First-principles data

| crystal | case | method | remark | result |
|---|---|---|---|---|
| hydroxylated monoclinic (-111) HfO2 with surface densities of 2.3 × 10¹⁴ cm⁻² terminal OH, 2.3 × 10¹⁴ cm⁻² bridging OH and 2.3 × 10¹⁴ cm⁻² H2O | C atom (in C5HF6O2; bonded to O and 2 C; one of 2 alike) of reacted hexafluoroacetylacetone (enol) (split into C5HF6O2 (on Hf) and H (on O)), adsorbed at a surface density of 0.76 × 10¹⁴ per cm² | HSE06 ΔSCF on r²SCAN+rVV10 geometries | its lab check passed, but had no case like this; other products may be lower; less sure, as electrons probably drifted into a level that the hole pulls down | C 1s binding energy (referenced to the vacuum level of the adsorbate-free surface, calibrated to one measured line) 292.76 eV |
| hydroxylated anatase TiO2(001) surface (4.7 terminal OH/nm²) | C atom (bonded to 3 H and C) of intact adsorbed BuOH, adsorbed at a surface density of 0.78 × 10¹⁴ per cm² | HSE06 ΔSCF on r²SCAN+rVV10 geometries | the real surface's full reconstruction is left out | C 1s binding energy (referenced to the vacuum level of the adsorbate-free surface, calibrated to one measured line) 290.18 eV |
| bare Ru(0001) | C atom (bonded to H, 2 C and Mo; C-C 1.39 to 1.42 Å, C-Mo 2.40 Å; one of 5 alike) of intact adsorbed Mo(C6H6)2, coverage 0.99 per nm² | PBEsol ΔSCF on r²SCAN+rVV10 geometries | its lab check passed, but had no case like this; partly dissociated, with a bond stretched by over 18%; at best metastable, as a reacted form is lower; a charge-transfer final state, so the main line may lie higher | BE(C 1s) relative to the Fermi edge with single-line experimental calibration 284.90 eV |
| Si(100)-(2×1), with one F on each dimer atom | C atom (in C6H15O3Si; bonded to 3 H and C; one of 3 alike) of reacted Si(OEt)4 (split into C6H15FO3Si (with F from the slab, with no bond to the surface) and C2H5O (on Si)), coverage 0.85 per nm² | HSE06 ΔSCF on r²SCAN+rVV10 geometries | its lab check passed, but had no case like this; other products may be lower | C 1s binding energy (referenced to the vacuum level of the adsorbate-free surface, calibrated to one measured line) 290.27 eV |
| a-Al2O3 with OH coverage of 7.2 nm⁻² | C atom (in C12H33N4Zr; bonded to 3 H and N; one of 4 alike) of reacted Zr(NEtMe)4 (turned into C12H33N4Zr (with H from the slab, on O)), adsorbed at a surface density of 0.45 × 10¹⁴ per cm² | PBEsol ΔSCF on r²SCAN+rVV10 geometries | its lab check passed, but had no case like this; one small patch, and a learned potential made the glass; the surface is metastable, as it has a lower form; other products may be lower | C 1s binding energy (referenced to the vacuum level of the adsorbate-free surface, calibrated to one measured line) 290.78 eV |
| bare Ni(111) | C atom (in C5MoO5; bonded to O and Mo; one of 2 alike) of reacted Mo(CO)6 (split into C5MoO5 (on Ni) and CO (on Ni)), coverage 1.20 per nm² | RPBE ΔSCF on r²SCAN+rVV10 geometries | its lab check passed, but had no case like this; other products may be lower | BE(C 1s) relative to the Fermi edge with single-line experimental calibration 285.38 eV |
| α-cristobalite SiO2(101) with 4.9 single silanols per nm² | C atom (in C6H16HfN2O; bonded to 3 H and N; one of 2 alike) of the adsorbed product of the step O-Hf(NEtMe)3* + O → O-HfO(NEtMe)2* + NEtMe (earlier: Hf(NEtMe)4 binds at O-H and loses NEtMe as HNEtMe), coverage 0.61 per nm² | PBEsol ΔSCF on r²SCAN+rVV10 geometries | its lab check passed, but had no case like this; the product may have lower forms | C 1s binding energy (referenced to the vacuum level of the adsorbate-free surface, calibrated to one measured line) 291.34 eV |
| bare Ta(110) | C atom (in C6H18N3Ti; bonded to 3 H and N; C-N 1.44 Å) of the adsorbed product of the step Ti(NMe2)4 → Ti(NMe2)3* + NMe2*, coverage 0.81 per nm² | RPBE ΔSCF on r²SCAN+rVV10 geometries | its lab check passed, but had no case like this; the product may have lower forms; the hole is probably overscreened in this small cell | BE(C 1s) relative to the Fermi edge with single-line experimental calibration 285.61 eV |
| bare θ-TaN(0001), ending in Ta | C atom (in C4H12NSi; bonded to 3 H and N; one of 2 alike) of reacted SiMe3(NMe2) (split into C4H12NSi (on Ta), CH2 (on Ta) and H (on Ta)), adsorbed at a surface density of 1.12 × 10¹⁴ per cm² | PBEsol ΔSCF on r²SCAN+rVV10 geometries | its lab check passed, but had no case like this; the surface is metastable, as it has a lower form; other products may be lower | BE(C 1s) relative to the Fermi edge with single-line experimental calibration 285.57 eV |
| bare, unpassivated (-111) surface of the monoclinic polymorph of ZrO2 | C atom (bonded to H and 2 C; one of 4 alike) of intact adsorbed benzotriazole, adsorbed at a surface density of 0.75 × 10¹⁴ per cm² | r²SCAN ΔSCF on r²SCAN+rVV10 geometries | its lab check passed, but had no case like this | C 1s binding energy (referenced to the vacuum level of the adsorbate-free surface, calibrated to one measured line) 290.82 eV |
| La2O3(0001) (hexagonal phase, clean surface) | C atom (in C5H7O2; bonded to O and 2 C; one of 2 alike) of reacted acetylacetone (enol) (split into C5H7O2 (on La) and H (on O)), adsorbed at a surface density of 0.83 × 10¹⁴ per cm² | PBEsol ΔSCF on r²SCAN+rVV10 geometries | its lab check passed, but had no case like this; other products may be lower; a little less sure, as it converged slowly | C 1s binding energy (referenced to the vacuum level of the adsorbate-free surface, calibrated to one measured line) 291.65 eV |
| cubic (zinc-blende) ZnS(110) with a 1:1 H2S:top-layer Zn ratio, one third of the H2S split to SH + H | C atom (in C2H6S; bonded to 2 H, C and S) of reacted EtSH (bonded to the surface, from which H2S came loose), adsorbed at a surface density of 0.82 × 10¹⁴ per cm² | r²SCAN ΔSCF on r²SCAN+rVV10 geometries | its lab check passed, but had no case like this; the surface is metastable, as it has a lower form; other products may be lower | C 1s binding energy (referenced to the vacuum level of the adsorbate-free surface, calibrated to one measured line) 290.42 eV |
| clean β-Ga2O3(010) slab | C atom (in C2H6N; bonded to 3 H and N; C-N 1.46 Å) of reacted SiH(NMe2)3 (split into C4H12N2Si (on Ga and O), H (on Ga) and C2H6N (on Ga)), adsorbed at a surface density of 0.73 × 10¹⁴ per cm² | HSE06 ΔSCF on r²SCAN+rVV10 geometries | its lab check passed, but had no case like this; the surface is metastable, as it has a lower form; other products may be lower | C 1s binding energy (referenced to the vacuum level of the adsorbate-free surface, calibrated to one measured line) 290.49 eV |
| fully NH-covered TiN(111), with NH on the N sites that continue the bulk lattice | C atom (bonded to H and 2 C) of intact adsorbed hexafluoroacetylacetone (enol), adsorbed at a surface density of 1.08 × 10¹⁴ per cm² | PBEsol ΔSCF on r²SCAN+rVV10 geometries | its lab check passed, but had no case like this; an idealized termination; a bond of the surface opens | BE(C 1s) relative to the Fermi edge with single-line experimental calibration 284.94 eV |
| a-InGaZnO4 with OH coverage of 6.9 nm⁻² | C atom (in C12H33HfN4; bonded to 3 H and C; one of 4 alike) of reacted Hf(NEtMe)4 (turned into C12H33HfN4 (with H from the slab, on Ga and O)), adsorbed at a surface density of 0.43 × 10¹⁴ per cm² | PBEsol ΔSCF on r²SCAN+rVV10 geometries | its lab check passed, but had no case like this; one small patch, and a learned potential made the glass; the surface is metastable, as it has a lower form; other products may be lower | C 1s binding energy (referenced to the vacuum level of the adsorbate-free surface, calibrated to one measured line) 289.68 eV |
| Ge(100)-(2×1), with one SH and one H on each dimer, and every SH on the same side of the row | C atom (in C2H5Zn; bonded to 2 H, C and Zn) of the adsorbed product of the step S-H* + ZnEt2 → S-ZnEt* + C2H6, coverage 0.78 per nm² | r²SCAN ΔSCF on r²SCAN+rVV10 geometries | its lab check passed, but had no case like this; the product may have lower forms | C 1s binding energy (referenced to the vacuum level of the adsorbate-free surface, calibrated to one measured line) 288.41 eV |